Relaxed structures from a DFT study of N on O's site near the interface of amorphous HfO2 on amorphous InGaZn4O7

They can include metastable forms and reference structures, such as a clean host or a free molecule. Learned potentials proposed many of the starting structures, and made any amorphous part.

A periodic cell (Ga22Hf80In22NO313Zn88, charge +1), relaxed in HSE06:
526
Lattice="11 11 0 -11 11 0 0 0 26.5684" pbc="T T T"
O -6.576 8.579 0.143
O 2.998 6.374 0.602
O -0.023 7.097 0.584
In 2.472 13.661 0.554
O 2.948 17.438 0.583
O -0.044 18.076 0.563
In 1.486 2.532 0.85
O 6.834 8.959 0.828
O -1.284 9.487 0.928
O -1.273 20.491 0.897
O -4.231 8.957 0.969
Zn -3.668 7.079 1.146
O 1.923 9.936 1.097
Zn 0.157 10.851 1.068
Zn -3.63 18.072 1.06
Zn 0.146 21.814 1.072
O 1.448 15.336 1.238
O -4.867 5.504 1.301
Zn 2.885 8.302 1.253
Zn 5.891 12.675 1.304
O -4.809 16.536 1.311
Zn -8.142 8.35 1.403
O -9.131 9.964 1.362
O 5.116 10.881 1.414
O 1.273 4.481 1.458
O -5.864 10.948 1.548
Zn -5.191 12.784 1.516
In -3.011 10.497 1.65
In 7.994 10.505 1.554
O -0.142 1.583 2.023
Zn 4.415 5.924 1.963
Zn 4.407 17.037 1.96
Zn 3.294 10.952 2.104
Zn -0.855 7.912 2.223
Zn -7.709 11.044 2.17
Zn -0.83 18.886 2.195
O -0.406 12.179 2.341
O 7.809 12.387 2.324
Zn 5.564 9.122 2.409
O -3.356 12.408 2.405
O 2.676 12.797 2.405
O 5.364 14.132 2.433
Zn -5.48 9.106 2.548
O -8.393 12.857 2.482
O -5.704 14.325 2.57
O -2.145 4.082 2.696
Zn -4.126 4.285 2.679
O 4.223 7.816 2.732
O -2.126 15.047 2.692
Zn -4.099 15.343 2.715
Ga -1.709 2.332 2.783
O -2.584 7.207 2.798
O -2.571 18.192 2.757
O -6.827 7.782 2.868
Ga -1.829 13.264 2.926
Zn 1.464 16.073 3.022
Zn 1.449 5.176 3.212
O 7.026 9.905 3.525
Zn 0.978 12.832 3.526
O 3.422 5.472 3.636
O -3.971 9.904 3.614
O 3.447 16.351 3.553
O 0.141 17.421 3.62
Zn 0.969 1.839 3.728
O 0.093 6.478 3.694
In 3.761 14.173 3.717
In -7.304 14.215 3.781
O 3.955 10.55 3.95
O -0.745 20.105 3.917
O -0.728 9.14 3.954
O -7.051 10.572 4.025
In -2.009 5.677 4.128
In -1.968 16.654 4.112
O 1.689 14.48 4.302
O 1.702 3.532 4.438
Zn 8.195 8.634 4.403
Zn -5.237 11.192 4.404
Zn 5.76 11.185 4.364
O -1.042 1.841 4.508
Ga 3.686 7.16 4.454
Zn -2.765 8.711 4.544
O -3.985 4.85 4.581
O 2.196 8.349 4.597
O -3.923 15.854 4.631
Ga 3.554 17.972 4.616
O 2.162 19.328 4.567
Zn 10.149 10.894 4.721
Zn -0.852 10.973 4.66
O -1.197 12.903 4.668
Ga 0.407 7.915 4.805
Ga 0.398 18.871 4.761
O 1.283 11.334 5.045
O -5.996 13.071 5.039
O 5.016 13.072 5.01
O -9.752 11.273 5.095
Ga -8.289 9.995 5.181
Ga 2.721 10.056 5.166
Zn 6.376 14.346 5.539
Zn -4.652 14.356 5.526
O 5.061 7.427 5.62
O -2.775 7.153 5.692
O -5.997 7.37 5.681
O -2.734 18.166 5.65
Zn 1.037 15.654 5.8
Zn 0.976 4.652 5.936
O -1.023 4.919 5.862
O -0.964 15.969 5.859
Zn -4.528 6.134 6.045
Zn -1.449 3.018 6.109
O -2.132 10.385 6.07
O 8.882 10.393 6.093
Zn -4.502 17.142 6.073
Zn -1.473 14.091 6.184
O 2.392 17.048 6.161
O 6.008 10.866 6.343
O 2.228 6.014 6.445
O -5.021 10.82 6.397
O 0.024 7.912 6.589
Ga 1.168 12.37 6.597
O 0.09 18.901 6.57
Ga 1.169 1.31 6.658
Zn 5.339 8.996 6.741
O 7.758 13.401 6.737
Zn -5.704 8.927 6.821
Zn -6.339 12.289 6.774
Zn 4.654 12.302 6.759
O -3.286 13.421 6.805
O 0.439 2.951 6.939
O -7.754 9.456 6.898
O 3.358 9.609 6.855
Ga -3.335 11.485 6.928
Ga 7.679 11.496 6.931
O 0.49 14.028 6.904
O -5.663 15.534 6.905
O 5.356 15.509 6.9
In -1.575 6.539 7.332
Zn -0.845 9.571 7.347
In -1.551 17.554 7.312
Zn -0.829 20.544 7.335
O -8.159 12.082 7.387
O 2.828 12.177 7.388
Zn 3.659 5.265 7.505
Zn 3.694 16.312 7.466
Zn 2.003 18.672 7.537
O 0.091 0.266 7.721
Zn 1.836 7.515 7.682
O 0.101 11.309 7.672
O -3.369 5.503 8.036
O -3.372 16.516 7.988
O 6.313 8.338 8.338
O -4.741 8.318 8.423
Ga 2.664 10.466 8.444
In -4.439 14.648 8.433
Ga -8.341 10.441 8.498
O -5.786 13.012 8.514
O 5.223 13.035 8.499
In 6.551 14.683 8.467
Zn 0.64 3.885 8.728
O -0.302 5.59 8.732
O -1.629 8.399 8.749
O -3.31 11.236 8.738
O 7.672 11.253 8.742
Zn 0.653 14.912 8.695
O -0.323 16.59 8.733
O -1.652 19.387 8.718
O 1.453 9.09 8.81
O 3.469 17.876 8.761
O 2.6 4.125 8.946
O 3.472 6.885 8.9
O 2.609 15.165 8.926
O 1.448 20.08 8.873
Zn -7.683 13.341 9.232
Zn 3.302 13.359 9.204
Ga 0.243 0.918 9.447
Zn 4.612 8.354 9.45
Ga 0.256 11.936 9.405
In -4.255 6.495 9.625
O -6.817 10.236 9.634
O 4.186 10.256 9.593
Zn -5.251 11.503 9.593
Zn 5.733 11.54 9.595
In -4.258 17.448 9.604
Zn -6.442 8.3 9.667
O -0.321 2.587 9.819
In -3.298 9.342 9.826
In 7.659 9.347 9.793
O -8.954 11.787 9.822
O 2.05 11.766 9.811
O -0.289 13.606 9.796
O -5.641 15.893 10.045
O 5.354 15.94 10.078
In -0.143 19.927 10.231
In -0.073 8.957 10.277
O -0.87 10.904 10.369
O 10.102 10.874 10.379
Zn -2.727 12.353 10.414
Zn 8.239 12.357 10.445
O -3.622 14.122 10.402
O 7.342 14.128 10.435
In 3.303 16.556 10.434
In 3.313 5.498 10.476
Ga -0.708 5.938 10.467
Ga -0.723 16.924 10.465
O 6.061 7.983 10.833
O -2.551 6.127 10.882
O -4.771 8.05 10.934
O -2.568 17.111 10.883
O 0.547 7.146 11.044
O -4.074 11.01 11.09
O 6.88 10.997 11.088
O -6.927 13.104 11.068
O 4.042 13.126 11.059
O 0.465 18.169 11.095
Zn -5.414 14.346 11.375
Zn 5.547 14.377 11.401
O -2.006 8.887 11.496
In 3.338 11.002 11.536
O -2.1 19.876 11.47
Zn -2.568 4.284 11.636
O -7.267 7.343 11.573
In -7.653 11.026 11.555
Zn -2.547 15.257 11.623
O -0.565 4.572 11.717
O -0.526 15.565 11.71
Zn -0.235 2.638 11.773
Zn -0.217 13.624 11.755
O 1.613 9.831 11.945
O -9.398 9.928 11.997
O 2.305 4.624 12.104
O 3.718 6.905 12.104
Zn 2.018 19.06 12.11
Zn 2.06 7.972 12.163
Zn -1.54 10.644 12.237
Zn 9.439 10.618 12.233
O 2.434 15.74 12.178
O -1.903 12.62 12.291
O 9.081 12.6 12.295
Zn -8.246 13.704 12.428
Zn 2.75 13.725 12.413
Zn -2.718 7.411 12.525
Ga 5.182 7.951 12.54
Zn -2.679 18.384 12.544
Ga -5.828 8.024 12.578
O 4.71 9.724 12.567
O -6.248 9.826 12.64
Zn -4.575 10.824 12.944
Zn 6.351 10.8 12.942
O 1.018 1.896 13.002
O 1.047 12.868 12.972
Zn 0.573 5.454 13.079
Zn 0.596 16.489 13.068
O -5.836 15.034 13.18
O 5.156 15.006 13.238
O -4.484 7.025 13.417
O 6.549 7.056 13.419
O 3.79 11.922 13.479
O -7.294 12.004 13.488
O -2.793 15.127 13.55
O -2.8 4.107 13.568
Zn 3.505 5.157 13.631
Zn -9.946 10.908 13.719
Zn 1.063 10.88 13.702
O 1.467 18.168 13.735
O 1.384 7.143 13.775
O -4.441 12.644 13.791
O 6.554 12.616 13.823
O -1.484 6.684 13.902
O -0.784 9.994 13.888
Ga -2.713 13.299 13.858
Ga 8.277 13.279 13.861
Zn 3.494 15.984 13.855
O -1.423 17.678 13.886
O -0.796 20.989 13.877
Zn -4.481 5.096 13.98
Zn -4.483 16.111 13.97
Zn -0.266 8.131 14.324
O -3.809 9.586 14.274
O 7.154 9.618 14.299
Zn -0.225 19.144 14.304
O 2.974 3.259 14.435
O 2.954 14.142 14.428
O -6.5 8.152 14.647
Zn -6.919 10.308 14.603
Zn 4.084 10.255 14.62
O -0.05 15.304 14.628
O -0.058 4.303 14.66
Hf 4.824 13.209 14.735
Hf -6.179 13.271 14.68
O 4.514 8.234 14.77
O 2.185 9.748 14.918
O -8.785 9.767 14.944
Hf 1.154 2.733 14.994
Hf 1.114 13.702 15.023
O -1.686 12.546 15.18
O 9.289 12.538 15.199
Hf -1.719 5.278 15.365
Hf 2.555 7.744 15.427
Hf -2.247 10.341 15.372
Hf 8.738 10.357 15.373
Hf -1.702 16.271 15.352
Hf 2.586 18.725 15.42
O 3.11 5.795 15.458
Hf -4.479 7.847 15.502
Hf 6.507 7.874 15.522
O -3.729 5.901 15.623
O -10.025 11.901 15.618
O 0.962 11.859 15.595
O 3.058 16.759 15.572
O -3.712 16.931 15.61
O -6.21 11.721 16.023
O -2.539 8.366 16.132
O 4.781 11.684 16.078
O -5.873 14.802 16.054
O 5.07 14.761 16.118
O 0.641 18.954 16.127
O -2.524 19.376 16.11
O 0.626 7.957 16.163
O -2.828 14.778 16.206
O -2.802 3.781 16.273
O -0.758 10.017 16.636
O -3.453 11.466 16.55
O 7.545 11.463 16.593
O -0.739 21.025 16.598
O 1.845 3.342 16.829
O 1.822 14.323 16.812
O -5.154 9.122 16.948
Hf -9.684 10.295 16.859
Hf 1.3 10.302 16.889
O -5.585 6.572 17.031
O 5.394 6.565 17.015
O 5.892 9.102 17.042
Hf 3.403 4.657 17.122
O -1.169 17.05 17.146
O -1.183 6.047 17.154
O -8.095 8.726 17.219
O 2.88 8.772 17.217
Hf -2.256 13.086 17.213
Hf 8.737 13.077 17.243
Hf 3.397 15.607 17.261
Hf -4.398 4.715 17.418
Hf -4.396 15.725 17.355
Hf -0.909 19.076 17.432
Hf -0.924 8.062 17.463
Hf -5.134 11.084 17.654
Hf 5.86 11.062 17.715
O -0.759 14.495 17.908
O -0.738 3.518 18.076
O -9.031 11.695 18.083
O 1.912 11.735 18.093
Hf -6.477 7.934 18.178
Hf 4.473 7.926 18.173
O -0.837 1.041 18.311
O 2.984 6.224 18.348
O -0.853 12.049 18.312
O -3.726 13.893 18.339
O 7.253 13.85 18.369
Hf 0.932 2.301 18.502
O -6.092 15.282 18.502
O 3.06 17.235 18.475
Hf 0.886 13.341 18.552
O 4.937 15.261 18.602
O 0.323 20.404 18.62
O 0.314 9.402 18.666
O -3.301 5.818 18.791
O -3.298 16.851 18.779
O -2.257 19.674 18.906
O -2.233 8.666 18.965
O -6.222 9.881 18.964
O 4.737 9.851 19.006
O -3.466 11.306 19.029
O 7.512 11.293 19.055
O 2.431 14.76 19.136
O 2.355 3.777 19.228
Hf -1.425 5.096 19.204
O -5.89 12.487 19.189
Hf -1.355 16.052 19.157
O 5.059 12.443 19.272
O 0.326 6.846 19.376
O 0.395 17.897 19.395
Hf -1.601 10.622 19.601
Hf 9.38 10.61 19.587
O 5.598 7.346 19.808
O -5.341 7.459 19.86
Hf 1.866 5.639 20.102
Hf -6.776 14.21 20.064
Hf 1.847 16.622 20.14
Hf -3.33 18.522 20.134
Hf 4.17 14.16 20.155
Hf -3.311 7.67 20.327
Hf -3.721 12.987 20.325
Hf 1.124 19.778 20.332
O -2.317 3.617 20.406
Hf 1.057 8.693 20.373
Hf 7.233 12.985 20.359
O -2.269 14.628 20.357
O 0.152 15.408 20.368
O 0.687 1.973 20.503
O 0.649 12.858 20.533
O -8.53 10.298 20.616
Hf 4.365 10.911 20.617
Hf -6.583 10.978 20.557
O -0.024 4.645 20.714
O 2.744 7.507 20.709
O 2.413 10.223 20.651
O 9.018 12.13 20.889
O -1.925 12.172 20.863
O -1.877 17.418 20.866
O 2.72 18.515 20.9
O -2.003 6.376 20.997
O -0.04 21.387 21.007
O -0.101 10.271 21.098
O -5.064 14.399 21.09
O 5.897 14.395 21.127
O 3.582 4.937 21.241
O -7.605 12.662 21.206
O -2.623 9.535 21.334
O 8.458 9.53 21.324
O 3.329 12.591 21.325
O -4.785 11.529 21.434
O 6.202 11.456 21.433
O 3.326 15.709 21.378
Hf -0.896 2.749 21.531
Hf -0.894 13.798 21.586
Hf 4.739 7.294 21.669
Hf -6.257 7.411 21.711
O 4.813 9.347 21.885
O -6.207 9.463 21.884
Hf 1.53 11.605 21.884
Hf -9.354 11.733 21.872
O 6.818 7.855 22.047
O 0.08 19.138 22.047
O 0.012 7.939 22.096
O -4.23 7.979 22.205
O 1.395 5.852 22.341
O 1.208 16.877 22.365
Hf -0.779 5.889 22.53
O -5.222 5.879 22.582
Hf 6.761 9.908 22.573
O 5.82 5.824 22.689
Hf -4.348 10.027 22.708
O -3.162 13.466 22.709
O 7.758 13.513 22.715
Hf -0.925 17.424 22.652
Hf -0.981 20.963 22.826
O 1.633 3.1 22.86
Hf -1.066 9.856 22.922
O 0.932 14.203 22.861
O -0.169 1.089 22.959
O -0.241 11.98 23.047
Hf -4.511 14.942 22.985
Hf 6.404 15.046 23.008
O -1.381 15.456 22.96
Hf 2.86 4.52 23.126
O 1.609 9.679 23.148
O -9.38 9.774 23.083
O -0.712 3.924 23.184
Hf 2.501 15.371 23.236
O 3.64 7.284 23.381
O -7.263 7.502 23.44
N -2.58 16.187 23.428
Hf 1.729 18.715 23.391
Hf 1.604 7.638 23.464
O 4.465 14.426 23.508
O -2.742 5.411 23.581
O -2.7 10.829 23.637
O 8.315 10.768 23.635
O -6.439 14.411 23.628
O -1.989 19.028 23.63
O -2.073 8.207 23.814
O -8.633 11.981 23.849
O 2.296 11.976 23.83
Hf -3.833 17.976 24.043
Hf -3.848 7.079 24.14
O 5.744 11.585 24.18
O -5.253 11.62 24.275
O 6.285 8.816 24.416
Hf 0.502 2.436 24.512
O -0.004 6.709 24.509
O -4.86 8.906 24.539
O 0.095 17.859 24.542
Hf 7.741 12.483 24.568
Hf 4.087 12.726 24.582
Hf 0.409 13.264 24.65
Hf -3.292 12.44 24.688
O 2.458 16.782 24.705
O 2.454 5.625 24.793
O -0.275 20.732 24.791
Zn -1.899 4.119 24.884
O -0.235 9.758 24.908
Hf -6.953 12.838 24.901
O 6.91 14.409 25.015
O -3.903 14.458 25.042
O -1.513 2.143 25.108
Hf -9.164 10.411 25.073
O 2.335 14.16 25.074
O 5.681 6.047 25.243
O -5.375 6.07 25.225
Hf 1.859 10.324 25.162
O -1.507 13.117 25.235
Zn -1.991 15.148 25.162
O 2.144 8.295 25.322
O 2.166 19.407 25.276
Hf 3.958 7.016 25.425
O 2.361 2.945 25.544
Hf -7.039 7.154 25.463
O -0.076 15.212 25.496
O 3.743 10.922 25.625
O -0.03 4.103 25.72
Hf -1.123 8.104 25.714
Hf -1.091 19.118 25.677
O -7.316 10.99 25.782
O -2.753 17.998 25.863
O -2.803 7.039 25.96
Hf 5.617 10.1 25.973
O 0.8 0.92 26.071
Hf -5.412 10.155 26.116
O 1.077 12.045 26.21
Zn -5.134 15.333 26.32
Zn 5.781 15.356 26.288
Hf 1.085 16.654 26.274
Hf 1.087 5.63 26.368
O -3.698 11.356 26.367
O 7.162 11.508 26.355
O 4.544 13.588 26.404
O -5.999 13.583 26.462
O 4.471 8.525 26.556
